First-principles data

r²SCAN gives BAs:Si (F-43m, [Si] = 2.3×10²¹ cm⁻³, 6.25% of the B sublattice) (periodic dopants in charge state q = 0, undoped lattice parameters from r2SCAN) (remark: not checked against measurements) an average relative change in lattice parameter for an unconstrained cell of 0.994 %, a lattice strain Δa/a_0 normalised by the number of dopant atoms per unit volume of 4.36 Å3 and a computed E_g(strained) − E_g(unstrained) for the dopant-induced lattice strain alone of 0.031 eV.
r²SCAN predicts that GaP (F-43m) with Be replacing 1.56% of the Ga atoms (3.9×10²⁰ cm⁻³) (periodic dopants in charge state q = 0, undoped lattice parameters from r2SCAN) (remark: not checked against measurements) has an average relative change in lattice parameter for an unconstrained cell of -0.146 %, a lattice strain Δa/a_0 normalised by the number of dopant atoms per unit volume of -3.78 Å3 and a computed E_g(strained) − E_g(unstrained) for the dopant-induced lattice strain alone of -0.007 eV.
r²SCAN predicts that AlAs:Te (F-43m, [Te] = 1.4×10²¹ cm⁻³, 6.25% of the As sublattice) (periodic dopants in charge state q = 0, undoped lattice parameters from r2SCAN) (remark: not checked against measurements) has an average relative change in lattice parameter for an unconstrained cell of 0.414 %, a lattice strain Δa/a_0 normalised by the number of dopant atoms per unit volume of 3.03 Å3 and a computed E_g(strained) − E_g(unstrained) for the dopant-induced lattice strain alone of 0.019 eV.
r²SCAN gives InGaZnO4 (R3m) with La on 11.1% of the Zn sites (1.4×10²¹ cm⁻³) (crystal with Ga and Zn in separate layers, periodic array of neutral dopants, at the undoped r2SCAN lattice) (remark: not checked against measurements) an average relative change in lattice parameter for an unconstrained cell of 0.879 %, a (c − c₀)/c₀ expected on cell optimisation of 1.677 %, a lattice strain perpendicular to the c axis upon cell relaxation of 0.480 %, a lattice strain Δa/a_0 normalised by the number of dopant atoms per unit volume of 6.45 Å3 and a computed E_g(strained) − E_g(unstrained) for the dopant-induced lattice strain alone of -0.122 eV.
r²SCAN gives α-Ga2O3 (R-3c) with Nb on 1.56% of the Ga sites (6.5×10²⁰ cm⁻³) (periodic array of neutral dopants, at the undoped r2SCAN lattice) (remark: not checked against measurements) an average relative change in lattice parameter for an unconstrained cell of 0.180 %, a (c − c₀)/c₀ expected on cell optimisation of 0.182 %, a lattice strain perpendicular to the c axis upon cell relaxation of 0.179 %, a lattice strain Δa/a_0 normalised by the number of dopant atoms per unit volume of 2.78 Å3 and a computed E_g(strained) − E_g(unstrained) for the dopant-induced lattice strain alone of -0.060 eV.
r²SCAN predicts that BAs:Mg (F-43m, [Mg] = 1.1×10²¹ cm⁻³, 3.12% of the B sublattice) (periodic dopants in charge state q = 0, undoped lattice parameters from r2SCAN) (remark: not checked against measurements) has an average relative change in lattice parameter for an unconstrained cell of 0.758 %, a lattice strain Δa/a_0 normalised by the number of dopant atoms per unit volume of 6.64 Å3 and a computed E_g(strained) − E_g(unstrained) for the dopant-induced lattice strain alone of 0.024 eV.
r²SCAN predicts that AlAs (F-43m) with Ge replacing 1.56% of the Al atoms (3.4×10²⁰ cm⁻³) (periodic dopants in charge state q = 0, undoped lattice parameters from r2SCAN) (remark: not checked against measurements) has an average relative change in lattice parameter for an unconstrained cell of 0.054 %, a lattice strain Δa/a_0 normalised by the number of dopant atoms per unit volume of 1.58 Å3 and a computed E_g(strained) − E_g(unstrained) for the dopant-induced lattice strain alone of 0.002 eV.
r²SCAN gives heavily bismuth-doped β-Ga₂O₃ (C2/m) with dopants occupying 8.33% of the gallium sites (3.2×10²¹ atoms/cm³) (periodic neutral doping, 6 O neighbour shell, cell fixed at the r2SCAN lattice of the undoped host) (remark: not checked against measurements) an average relative change in lattice parameter for an unconstrained cell of 1.648 %, a strain along the a axis on full cell relaxation of 1.161 %, a strain along the b lattice vector with the cell unconstrained of 2.481 %, a free-cell lattice strain normal to the (a, b) plane of 1.302 %, a lattice strain Δa/a_0 normalised by the number of dopant atoms per unit volume of 5.19 Å3 and a computed E_g(strained) − E_g(unstrained) for the dopant-induced lattice strain alone of -0.396 eV.
r²SCAN gives Se-doped Si (Fd-3m, 7.7×10²⁰ cm⁻³, 1.56 at.% substitutional Se) (periodic dopants in charge state q = 0, undoped lattice parameters from r2SCAN) an average relative change in lattice parameter for an unconstrained cell of 0.100 % and a lattice strain Δa/a_0 normalised by the number of dopant atoms per unit volume of 1.30 Å3.
r²SCAN gives cubic In₂O₃ (space group Ia-3) in which Se replaces 1.04% of the O atoms (4.8×10²⁰ cm⁻³) (periodic dopants in charge state q = 0, undoped lattice parameters from r2SCAN) (remark: not checked against measurements) an average relative change in lattice parameter for an unconstrained cell of 0.290 %, a lattice strain Δa/a_0 normalised by the number of dopant atoms per unit volume of 6.07 Å3 and a computed E_g(strained) − E_g(unstrained) for the dopant-induced lattice strain alone of -0.049 eV.
r²SCAN gives 7.6×10²⁰ cm⁻³ O-doped SiC (polytype 3C, F-43m, Si-site dopant fraction 1.56%) (periodic array of neutral dopants, at the undoped r2SCAN lattice, site symmetry mm2) (remark: not checked against measurements) an average relative change in lattice parameter for an unconstrained cell of 0.036 %, a lattice strain Δa/a_0 normalised by the number of dopant atoms per unit volume of 0.47 Å3 and a computed E_g(strained) − E_g(unstrained) for the dopant-induced lattice strain alone of 0.001 eV.
r²SCAN gives AlAs:O (F-43m, [O] = 1.4×10²¹ cm⁻³, 6.25% of the As sublattice) (neutral dopants in a periodic supercell, lattice constants fixed at the undoped r2SCAN values, 3m site symmetry) (remark: not checked against measurements) an average relative change in lattice parameter for an unconstrained cell of -0.962 %, a lattice strain Δa/a_0 normalised by the number of dopant atoms per unit volume of -7.05 Å3 and a computed E_g(strained) − E_g(unstrained) for the dopant-induced lattice strain alone of -0.044 eV.
r²SCAN gives Cd-doped InAlP₂ (P-4m2, 1.4×10²¹ cm⁻³, 12.5% of In sites substituted) (ordered alloy, neutral dopants in a periodic supercell, undoped r2SCAN lattice parameters) (remark: not checked against measurements) an average relative change in lattice parameter for an unconstrained cell of -0.040 %, a (c − c₀)/c₀ expected on cell optimisation of 0.540 %, a lattice strain perpendicular to the c axis upon cell relaxation of -0.331 %, a lattice strain Δa/a_0 normalised by the number of dopant atoms per unit volume of -0.30 Å3 and a computed E_g(strained) − E_g(unstrained) for the dopant-induced lattice strain alone of -0.032 eV.
r²SCAN+rVV10 gives HfS2 (P-3m1) with Cl on 2.08% of the S sites (6.2×10²⁰ cm⁻³) (bulk layered crystal, periodic array of neutral dopants, at the undoped r2SCAN+rVV10 lattice) (remark: not checked against measurements) an average relative change in lattice parameter for an unconstrained cell of -0.024 %, a (c − c₀)/c₀ expected on cell optimisation of 0.168 %, a lattice strain perpendicular to the c axis upon cell relaxation of -0.120 %, a lattice strain Δa/a_0 normalised by the number of dopant atoms per unit volume of -0.39 Å3 and a computed E_g(strained) − E_g(unstrained) for the dopant-induced lattice strain alone of -0.001 eV.
r²SCAN predicts that InP:Hg (F-43m, [Hg] = 1.2×10²¹ cm⁻³, 6.25% of the In sublattice) (ordered neutral dopants, lattice constants fixed at pristine r2SCAN+rVV10 values) (remark: not checked against measurements) has an average relative change in lattice parameter for an unconstrained cell of -0.064 %, a lattice strain Δa/a_0 normalised by the number of dopant atoms per unit volume of -0.52 Å3 and a computed E_g(strained) − E_g(unstrained) for the dopant-induced lattice strain alone of 0.011 eV.
r²SCAN gives GaSb (F-43m) with O replacing 1.56% of the Sb atoms (2.7×10²⁰ cm⁻³) (charge-neutral periodic doping, cell fixed to the undoped r2SCAN+rVV10 lattice, dopant site symmetry 3m) (remark: another form is close in energy, and other methods may prefer it) an average relative change in lattice parameter for an unconstrained cell of -0.221 % and a lattice strain Δa/a_0 normalised by the number of dopant atoms per unit volume of -8.05 Å3.